Formula, Symmetry, Case, Method, Remark, Result
intermetallic Y2ZnIn, #225, "(110) biaxial strain, ε = +1.5%", CHGNet 0.3.0 (machine-learned potential), -, atomic volume 25 Å³ per atom
SnSe (tin(II) selenide), #42, under 1 GPa pressure, rVV10, -, DOS within ~0.2 eV of EF 0.107 states/eV per atom
intermetallic Cr2FeAl, #47, "(001) biaxial strain, ε = +2.4%", PBEsol+DMFT, -, largest long-lived d-shell local moment in the paramagnetic state 0.712 Bohr magnetons; largest equal-time local magnetic moment of any d shell 2.136 Bohr magnetons; QP mass enhancement 1.770
ordered CaS0.25Se0.75, #65, "(001) biaxial strain, ε = -3.6%", HSE06, -, theoretical direct band gap 2.765 eV
intermetallic Ti3Co2Cu, #164, -, HSE06, doubtful, theoretical band-gap energy 0.0 eV
Cl5Fr2NbSe, #107, -, PBEsol, -, "relative permittivity εr (electronic contribution, averaged over directions) 3.623; n_avg (long-wavelength limit, mean over directions) 1.903"
Cs2Pd3Se4 (cesium palladium selenide), #69, -, rev-vdW-DF2, -, atomic volume 29 Å³ per atom
MgIn2Se4 (magnesium indium selenide), #227, -, MACE-MPA-0 (machine-learned potential), -, formation energy from the elements -0.7 eV atom⁻¹
Na2NiO2 (sodium nickel oxide), #164, -, PBEsol+SOC, -, magnetic moment 0.3 Bohr magnetons per atom
Sr2RuHgO6 (strontium ruthenium mercury oxide), #12, -, r2SCAN, -, DOS within ~0.2 eV of EF 0.385 states/eV per atom; spin polarization near the Fermi level 98.31 %; max. atomic spin moment ms 1.232 Bohr magnetons
Au2KRbSSe, #38, -, PBEsol, -, atomic volume 29 Å³ per atom
Cd3Pb2S3Te2, #160, -, TASK, -, hole conductivity effective mass (directional harmonic mean) 0.388 mₑ
HfZrTi2Ta4Ge4, Amm2, -, r2SCAN, -, calculated density 10.74 g cm⁻³; mean nearest-neighbour distance 2.712 Å; lattice constant a 5.417 Å; unit cell dimension b 5.417 Å; lattice parameter c 14.55 Å; average bond length from Hf to its 5 closest atoms 2.750 Å
Na6OSe2, P-3m1, -, r²SCAN+D4, -, formation energy from the elements -1.2 eV atom⁻¹
AsBi2Lu4P, #10, -, PBEsol, -, lowest optical phonon frequency at Γ (imaginary shown as negative) 54.53 cm⁻¹
BaAg2Si2 (barium silver silicide), #139, "(110) biaxial strain, ε = -1%", HSE06, -, DOS within ~0.2 eV of EF 0.319 states/eV per atom; total energy per atom referenced to zero strain 1.813 meV atom⁻¹; average in-plane stress (σxx + σyy)/2 (tensile > 0) -1.347 GPa
intermetallic IrRh2Pt, #139, -, MACE-MPA-0 (machine-learned potential), -, bulk modulus 311 GPa
AgO3Se, #11, "(001) biaxial strain, ε = +3%", PBEsol, -, theoretical band-gap energy 0.4 eV
Ga3AlSeTe2S3, Cm, -, PET-OMat-S (machine-learned potential), -, shear sound speed (polycrystalline) 2.057 km s⁻¹; Debye temperature derived from elastic moduli 225.9 K
orthorhombic silicon disulfide, #72, -2.25% strain applied along the [010] axis, rev-vdW-DF2, -, theoretical band-gap energy 2.5 eV
La2YCu3O6 (lanthanum yttrium copper oxide), #12, -, r²SCAN+D3(BJ)-ATM, -, "relative permittivity εr (electronic contribution, averaged over directions) 4.608; n_avg (long-wavelength limit, mean over directions) 2.147"
Ag2HfLiNaS4, #111, -, r2SCAN, without LO-TO splitting, highest Γ-point phonon frequency 437 cm⁻¹
BaFe2C2 (barium iron carbide), #139, -, r2SCAN, -, DOS within ~0.2 eV of EF 0.639 states/eV per atom
SrZn4Si3 (strontium zinc silicide), #123, -, PBEsol, without LO-TO splitting, highest Γ-point phonon frequency 402 cm⁻¹
InGaSb (indium gallium antimonide), #194, -, SevenNet-l3i5 (machine-learned potential), doubtful: the cell and its end members may not have kept one structure, enthalpy of mixing ΔH_mix from the P63/mmc end members In2Sb and Ga2Sb 19.06 meV atom⁻¹
Sr2La2NaLiS2Se4, Amm2, -, r2SCAN, -, atomic volume 27 Å³ per atom
KAu2PSe4, I222, at 6 GPa, HSE06, -, theoretical band-gap energy 0.7 eV
ZnSiN2 (zinc silicon nitride), #166, -, PET-OMat-S+D3(BJ) (machine-learned potential), -, formation energy from the elements -0.5 eV atom⁻¹
Hf2AlN (hafnium aluminum nitride), #166, -, MS-B86bl, -, atomic volume 16 Å³ per atom
ScGaO3 (scandium gallium oxide), #167, -, r2SCAN, -, effective mass of electrons 1.46 mₑ
intermetallic Hg5Cu, #123, -, HSE06, -, formation energy from the elements 0.1 eV atom⁻¹
BeCd3S2Te2, #8, -, r2SCAN, -, formation energy from the elements -0.6 eV atom⁻¹